Calculated properties

[r2SCAN+rVV10//rev-vdW-DF2] CH3C(CH2)C(CH3)CH3 adsorbed on the (100) facet of RuAl with Al as the terminating layer (remark: the same calculation in rev-vdW-DF2 missed its lab check): ΔEf [CH4(g)/H2(g) reference] = 4.33 eV
[r2SCAN+rVV10] clean TiN(100) surface, surface N atom (bonded to 5 Ti, and to Si of the adsorbate; 0.1 Å above the adsorbate-free surface's top heavy atom) beside intact adsorbed SiH2Cl2, surface coverage 0.86 nm⁻² (remark: at best metastable, as a reacted form is lower): distance from N to its nearest bonded Ti neighbour = 2.17 Å, N-Ti bond length (max) = 2.25 Å, bond length between surface N and adsorbate Si = 1.73 Å
[scalar-relativistic PBE0] pair of neutral Mg and Nb atoms in vacuum, energies in the center-of-mass system, collision at zero impact parameter, lowest state found (remark: not checked against measurements): distance of closest approach at 1000 eV = 0.4994 Å, distance of closest approach at 3000 eV = 0.3274 Å
[r²SCAN] beta-gallium sesquioxide, tin–vacancy complex (Sn_Ga–Va_Ga), ground-state structure at each charge state q (remark: the supercell may bias an open shell's anisotropy; not checked against measurements): formation energy sensitivity to equibiaxial tensile strain in the (001) plane for the defect with charge 0, ∂E_form/∂ε = 26 meV/%, dE_f/dε (uniaxial stress ∥ [100], tensile ε > 0, q = 0) = -38 meV/%
[HSE06 on r2SCAN+rVV10 geometries] polar orthorhombic (Pca21) ZrO2 with Si on 6.25% of the cation sites, clamped to the polar phase's (001) plane at -2% biaxial strain, in its own lowest orientation, one quasi-random Zr30Si2O64 cell (remark: not checked against measurements): highest occupied electronic level measured from that of the polar Pca2_1 film, with energies lined up at the anions = -0.07 eV, ΔEC relative to the polar Pca21 film (aligned at the anions) = 0.06 eV
[BEEF-vdW on rescaled rev-vdW-DF2 geometries] substitutional Pt impurity at a lattice site 4.4 Å beneath the (110) surface of Mo (remark: the same calculation in rev-vdW-DF2 missed its lab check on pure metals): substitution energy of Pt for Mo relative to bulk Pt and bulk Mo = 0.39 eV
[a collision-limit estimate on r2SCAN-D4//PBE0-D3(BJ)] the gas-phase reaction PH2(SH) → PH2 + SH (remark: not checked against measurements): log₁₀ of the upper-bound high-pressure-limit rate coefficient in s⁻¹ at 200 °C = -12.3, log₁₀ of the upper-bound high-pressure-limit rate coefficient in s⁻¹ at 300 °C = -7.1, log₁₀ of the upper-bound high-pressure-limit rate coefficient in s⁻¹ at 400 °C = -3.5
[ωB97X-D3(BJ)] gaseous Ti(OMe)⁺, triplet, cation of: methoxotitanium: internuclear separation R(Ti–O) = 1.720 Å
[RPBE + defect scattering theory] iridium (Ir) [#225], chlorine interstitial defect (Cl_i): Δρ0/c in the dilute limit = 5.55 μΩ cm per at.%
[r²SCAN] amorphous oxide of Ga and Zn in the atomic ratio 1:5, O atom (neighbours Zn at 1.83 Å (which has 3 O), Zn at 2.00 Å (4 O), Zn at 2.01 Å (4 O), Zn at 2.18 Å (4 O); 2.49 Å from the defect) at an O vacancy (charge +1; the missing O was bonded to 4 Zn; nearest metals Zn at 2.0 Å, Zn at 2.0 Å, Zn at 2.1 Å, Zn at 2.2 Å and Zn at 2.8 Å) (remark: not checked against measurements; a learned potential made the glass; it may ionize in a larger cell; this form is never the stable one in HSE06): ¹⁷O a_iso = -47.1 MHz, principal value of A(¹⁷O) with the smallest magnitude = -41.7 MHz, intermediate-magnitude principal component of the oxygen-17 hyperfine interaction = -41.8 MHz, ¹⁷O HFC tensor principal value of greatest magnitude = -57.7 MHz
[HISS + transition-state theory with r2SCAN prefactors] interstitial H in amorphous In-Ga-Zn-O with an In:Ga:Zn atomic ratio of 2:1:2, simulation cell of 161 atoms, sample ID 7 (remark: a learned potential made the glass; the activation energy is too high, to judge by measurements): common logarithm of the defect's diffusion coefficient in cm² s⁻¹, charge state +1, 100 °C = -21.6, common logarithm of the defect's diffusion coefficient in cm² s⁻¹, charge state +1, 200 °C = -17.2, common logarithm of the defect's diffusion coefficient in cm² s⁻¹, charge state +1, 300 °C = -14.3, common logarithm of the defect's diffusion coefficient in cm² s⁻¹, charge state +1, 400 °C = -12.3
[r²SCAN] random fcc Cu0.5Pt0.5 solid solution: average Bader charge on Cu = 0.30 e, average Bader charge on Pt = -0.30 e
[HSE] polar orthorhombic (Pca21) ZrO2 with Sn on 6.25% of the cation sites, stress-free, one quasi-random Zr30Sn2O64 cell (remark: not checked against measurements): a-axis lattice constant = 5.285 Å, b = 5.053 Å, c-axis lattice parameter = 5.086 Å
[HSE] rhombohedral perovskite lanthanum aluminium oxide, copper replacing aluminum (Cu_Al), ground-state structure at each charge state q (remark: not checked against measurements): transition level ε(2-/1-) measured from the VBM = 4.29 eV
[r²SCAN] an O vacancy near the interface of amorphous ZrO2 on amorphous SiO2, 5.6 Å into the amorphous ZrO2 from interface 1, total charge +1, reaction: H in the O vacancy → the vacancy + H on a nearby anion (remark: one path at one site in one model; not checked against measurements): forward reaction barrier = 2.62 eV
[r²SCAN] Pca2₁ Hf0.5Zr0.5O2 with 3.12% Mg on cation sites, compensated by vacancies on 1.56% of O sites, fully relaxed, one Zr16Hf15MgO63 SQS, uniform switching through the tetragonal P4_2/nmc structure (remark: not checked against measurements): polarization reversal barrier = 48.8 meV per formula unit, total energy change on polarization reversal with the dopant configuration frozen = 10.4 meV per formula unit, half of the polarisation reversal 2P_s along the c-axis = 47.9 μC/cm²
[PBE0-D3(BJ)] gaseous AlBr3(NMe3): central-atom-to-ligand Al-Br distance = 2.279 Å, central-atom-to-ligand Al-N distance = 2.013 Å, intrinsic atomic orbital charge on the central Al = 0.78 e, Bader charge of the central Al atom = 2.37 e
[r2SCAN+rVV10] Rh(111) with 6.0 Cl per nm² on its terrace, etch step *RhCl + *Cl → RhCl2(g) (the Rh is an adatom, and takes Cl from the terrace), 0.99 nm² cell (remark: not checked against measurements; another form of the site takes a further ligand with no barrier; its electronic state is in doubt; other bonds change too; r2SCAN+rVV10's magnetism here may be an artefact): reverse reaction barrier with the products still adsorbed = 0.06 eV
[rev-vdW-DF2//r2SCAN+rVV10] CH3F adsorbed on monolayer MoS2 (freestanding), not dissociated, surface concentration 0.72E14 cm-2 (remark: not checked against measurements): adsorption energy (negative if bound) = -0.17 eV
[LAK + Landauer transport] silver at the Σ3 (111) coherent twin boundary with a [1-10] tilt axis in fcc copper, substitutional at Cu site, 6.02 solute atoms/nm² (remark: the same calculation in r2SCAN missed its lab check on pure metals' clean boundaries; the solute hardly binds there; the solute's site lies off the boundary plane; may not be converged): segregation-induced change in GB specific resistance = 0.0626 fΩ m², Sharvin-corrected specific resistance = 0.0883 fΩ m², electron reflection coefficient R (mean) = 8.96 %, Landauer conductance divided by cross-sectional area = 1.015 ×10¹⁵ S/m²
[HSE] interstitial H near the monoclinic HfO2(001)/amorphous SiO2 interface, depth of 0.5 Å in amorphous SiO2 from interface 1, 1 O neighbor(s) in charge state +1, 2 Hf neighbor(s) in charge state -1 (remark: one site in one model; its depth differs with its charge; this method missed its lab check): Fermi level above the monoclinic HfO2 VBM at which charge states +1 and -1 have equal formation energy = 4.30 eV, (+1/-1) charge-state transition energy measured downward from the bottom of the monoclinic HfO2 conduction band = 1.38 eV, trap energy ET − EV for the +1/-1 transition, with respect to the a-SiO2 valence band = 4.84 eV, (+1/-1) charge transition level below the CBM of amorphous SiO2 = 2.63 eV
[ωB97M-V//r2SCAN+rVV10] atomic Cl adsorbed on α-cristobalite SiO2(101) with 4.9 Cl per nm², coverage of 0.61 nm⁻² (remark: not checked against measurements): adsorption energy (negative if bound) = -0.19 eV, binding energy relative to ½ Cl2 (negative = more stable than ½ Cl2) = 1.06 eV
[r2SCAN+rVV10] polar orthorhombic (Pca21) HfO2 with Mg on 6.25% of the cation sites and compensating vacancies on 3.12% of the O sites, (111) film at 0% biaxial strain, one quasi-random Hf30Mg2O62 cell (remark: not checked against measurements): theoretical energy gap (counting any defect levels) = 4.3 eV
[B3LYP-D4/C-PCM] TS2 of the aqueous Si(OH)3-OSi(OH)3 + F⁻ reaction (Si–O cleavage, cluster model of SiO2), 2 further explicit waters, etchant at 1 mol/L, associative path; at this point: Si-O breaks: Si–O distance to the leaving group = 2.411 Å, imaginary frequency (absolute value) = 84 cm-1
[r2SCAN on r2SCAN+rVV10 geometries] clean Al(111), intact adsorbed pyridine, surface coverage 0.91 nm⁻²: work function (WF) of the surface with the adsorbed species = 2.78 eV
[r2SCAN+rVV10] clean mixed-dimer GaP(001)-(2×4) surface, reaction In(CH3)3(g) → In(CH3)2* + CH3* (dissociative adsorption; In(CH3)2 goes to the P atom and CH3 to the Ga atom) at the two atoms of one dimer (bare Ga and bare P), periodic surface cell, 2.36 nm²: zero-point energy correction to the reaction energy from the separated reactants to the product = 0.05 eV
[PBEsol on r2SCAN+rVV10 geometries] a shorted capacitor of wurtzite Al0.67Sc0.33N (0001) between Ru(0001) electrodes, 6 cation planes thick, ordered alloy with zigzag chains of the rarer cation, hcp Ru strained to fit the film, abrupt single-domain model (remark: not checked against measurements; the film is so thin that its interfaces distort its middle): out-of-plane internal field E_int in the film (positive if parallel to the polarization) = 3.9 MV/cm
[HSE06+rVV10 on r2SCAN+rVV10 geometries] single Cr atom on freestanding 1T-PtS2 monolayer with one S vacancy in the top S layer, landing site when arriving from above, periodic 47-atom sheet: HOMO level, with the atom-side vacuum level as zero = -5.98 eV, LUMO energy relative to the vacuum level on the atom's side = -5.28 eV
[PBE0-D3(BJ) on r2SCAN+rVV10 geometries] amorphous SiBCN containing 8 atomic percent hydrogen (modeled as Si28B24N54C8H10), reaction B-N + H2O → B-OH + H-N of one molecule with one B-N bond, local geometry of one bond chosen for a low-lying saddle point: length 1.46 Å, target B attached to 2 N and 1 C, departing N attached to 1 B and 2 Si at 109° and 114° relative to the bond (remark: the glass is a bond-switching model; this glass's gap and easiest reactions may be those of defects; the attacked bond doesn't fully break): theoretical Eg(Γ) at the transition state = 4.29 eV, theoretical supercell band gap at Γ in the product state = 4.16 eV
[rev-vdW-DF2] 2×1 reconstruction of Si(100) with one H at each end of every dimer, ordered monolayer of the alkene C14H28 (Si-H* + R-CH=CH2 → Si-CH2CH2R*, R = dodecyl), grafting density 3.38 molecules/nm², 2 per simulation cell (remark: this kind of calculation missed its lab check): film thickness from the topmost atom of the uncoated substrate to the topmost atom of the monolayer, ignoring hydrogen = 10.8 Å
[r2SCAN+rVV10] Nb/o-HfO2/Nb stack in short circuit ((001)-oriented Pca2_1 film, (110)-oriented metal), 8 cation planes thick, bcc Nb strained to fit the film, abrupt single-domain model, polarization counted from cubic fluorite, at the interface that the polarization points toward (remark: not checked against measurements): density of atomic contacts across the interface between film-side O and electrode-side Nb = 10.2 per nm², minimum O(film)–Nb(electrode) interatomic distance d_min = 2.10 Å, mean contact distance between the film's oxygen and the electrode's niobium atoms = 2.20 Å, density of atomic contacts across the interface between film-side Hf and electrode-side Nb = 31.8 per nm², minimum Hf(film)–Nb(electrode) interatomic distance d_min = 2.83 Å, mean contact distance between the film's hafnium and the electrode's niobium atoms = 3.39 Å
[scalar-relativistic MP2] pair of neutral Zn and Te atoms in vacuum, lowest state found, E(AB) − E(A) − E(B) (remark: not checked against measurements): E_int at R = 0.7 Å = 738.7 eV, E_int at R = 0.8 Å = 450.1 eV, E_int at R = 0.9 Å = 272.6 eV, E_int at R = 1 Å = 165.5 eV, E_int at R = 1.1 Å = 102.0 eV, E_int at R = 1.2 Å = 63.90 eV